First-principles data

## AgGe$_2$SbTe$_4$ (space group R$\bar{3}$m), temperature: 600, bands: hse06
Boltzmann transport at a constant relaxation time (r2SCAN's bands fitted to HSE06's, with spin-orbit coupling) results
S (undoped, T = 600 K): -7 uV/K